Simulation summary

| crystal | space group | system | method | remark | result |
|---|---|---|---|---|---|
| SnS-type SnSiSSe monolayer with Si and Se on top and Sn and S on the bottom | - | in a form with no polar shift, on its own relaxed lattice | r2SCAN+rVV10 | not checked against measurements; the gap closes away from the polar form, so it's sensitive to the k-mesh | total energy minus that of the polar form 178.56 meV per 4-atom cell |
| amorphous In-Ga-Zn oxide (In:Ga:Zn = 3:1:2) | - | In atom (bonded to 6 O; 3.85 Å from the defect) at an O vacancy holding one H (charge -1; as H on metal; the missing O was bonded to 1 In and 2 Zn; nearest metals Zn at 1.8 Å, Zn at 2.0 Å, In at 2.1 Å, In at 3.3 Å and Ga at 3.4 Å) | r2SCAN meta-GGA | not checked against measurements; a learned potential made the glass; it may ionize in a larger cell; metals trap two of the electrons, and in HSE06 such forms are almost never as stable as charge +1; without the cell's charged background, about 0.2 eV higher per unit of positive charge; with the core hole its sign may differ | initial-state indium 1s core-electron binding energy minus its mean value in the film without defects -0.22 eV; initial-state In 1s core-level shift (CLS) from the same atom's binding energy in the pristine structure 0.02 eV |
| gas-phase addition of Si₂H₆ to MoOCl₃ to form Mo(SiH₃O)(SiH₃)Cl₃ | - | - | r2SCAN-D4//ωB97X-D3(BJ) | not checked against measurements | enthalpy of reaction at 298 K -43.9 kJ/mol |
| ordered Hf₀.₅Zr₀.₅O₂ | Pc, #7 | nearest-neighbor Ti_Hf–Y_Hf pair, polar orthorhombic phase, Hf and Zr in alternate (001) planes, charge 0, spin 1/2, about C1 symmetry, nucleus: Zr with 7 O at 2.03 to 2.25 Å, 3.18 Å from the atom with the most spin | DD-PBE0 on HSE06 geometries | not checked against measurements; a lower, rearranged state exists | C_Q(⁹¹Zr) -31.8 MHz |
| gaseous V(NH2) | - | name: amidovanadium | G0W0@ωB97X-D3(BJ)//ωB97X-D3(BJ) | not checked against measurements | electron binding energy of occupied level 7, numbered downward from the highest with degenerate levels taken together 25.1 eV |
| AlN(101̄0) with all Al on-top sites singly occupied by OH and all N on-top sites by H | - | band of the Al-O stretch of OH bonded to Al (mixed with the motion of the slab's own bonds; 2 modes per cell) at the reacting site after the step O-H* + SiMe3(NMe2) → O-SiMe3* + HNMe2, 0.9 nm² cell | DFT (PBEsol) | not checked against measurements; the product may have lower forms; rough, from few k-points | IR band intensity per simulation cell (sum over both field directions parallel to the surface) 77 km/mol |
| wurtzite GaN | P63mc | P on N's site next to interstitial F, net spin 0 μB at charge +3 and 1 μB at charge +2, in a metastable form at charge +2 | HSE06 hybrid DFT | it has rearranged away from the named sites; one charge is never the lowest (negative U) | ΔQ in the one-dimensional configuration coordinate diagram (+3/+2) 4.10 amu^½ Å; peak atomic displacement for the +3/+2 charge-state pair 0.28 Å |
| diffusion of the Co self-interstitial along the coincidence interface of Si-terminated CoSi2(111) with N-terminated WC-type TaN(0001) | - | matched at 7:12 surface cells, rotated by 10.9°, TaN strained by -2.2% and -2.2% | RPBE | the same calculation in r2SCAN missed its lab check; an idealized interface; not relaxed in its magnetic state; a lower structure may exist; the clean interface may be only metastable | energy barrier to migration along [1̄01] 1.41 eV; energy barrier to migration along [12̄1] 1.41 eV; excess migration barrier over bulk for the easiest direction -0.91 eV; migration barrier in the easiest direction minus the bulk's, plus the segregation energy -1.02 eV |